Crystal  Space group  System  Functional  Remark  Electron band mass [m_0]  experimental value
RuP4 (ruthenium phosphide)  C222_1, #20  -  PBEsol  -  0.33  -
Os2 S1 Sb2 Te1  P-1, #2  -3.6% strain along [010], no Poisson relaxation  PBEsol  doubtful  0.50  -
Ge2TiCl7F  Cm  -  rev-vdW-DF2  doubtful  1.91  -
SbSe2  C2/m  -2% biaxial strain in the (001) plane  LDA  -  0.23  -
C2H5F6N2Bi  P2_1/c, #14  in the C2H5F6N2Sb lattice  r2SCAN+D3(BJ)  -  1.90  -
As2 O6 Pb1  P-31m, #162  in the PbV2O6 lattice  PBEsol  -  0.37  -
CdSc2S4  R-3m  -  rSCAN  -  0.88  -
Ruddlesden–Popper Li2SrNb2O7  I4/mmm, #139  -  WC  -  0.39  -
Sr2In3GaO8 (strontium indium gallium oxide)  R-3m, #166  -  r2SCAN+rVV10  -  0.30  -
As1 Au1 Na2 S4  Pmn2_1, #31  -  TASK  -  0.61  -
ordered Sc0.875Al0.125N  Imm2, #44  at 8 GPa  r2SCAN  -  0.42  -
rocksalt SrO  Fm-3m, #225  -  r2SCAN+D3(BJ)  -  0.51  electron mass 0.77 m_e (polaron, Hall mobility)